Computed values

Crystal & Space group & System & Functional & Ionization potential (IP) [eV] \\
\hline
orthorhombic GaAlAs₂ & Pmn2₁, no. 31 & (100) slab, 8.0 Å film & r2SCAN meta-GGA & 5.45 \\
monoclinic Al₄As₃Sb & Cm, no. 8 & (010) slab, 8.2 Å film & HSE06@PBE & 5.58 \\
2H-ScCuO₂ & P6₃/mmc, no. 194 & (112̄0) slab, 4.8 Å film & r2SCAN meta-GGA & 4.15 \\
monoclinic Zn₃SSeTe & Cm, no. 8 & (010) slab, 8.2 Å film & DFT (PBE) & 5.64 \\